{"compound": "monoclinic HfZr4TaNbN7", "space_group": "Cm, no. 8", "method": "DFT-PBE", "heat of formation [eV per atom]": -1.5}
{"compound": "monoclinic Mo2SSe3", "space_group": "P2/m, no. 10", "system": "free-standing 2D crystal, layer number N = 1", "method": "PET-OMat-S+D3(BJ) (machine-learned potential)", "heat of formation [eV per atom]": -0.7}